Calculations on ordered InP0.4As0.6 (Imm2) (+2% (010) biaxial strain) with r2SCAN yield a cell volume per atom of 28.1 Å³/atom.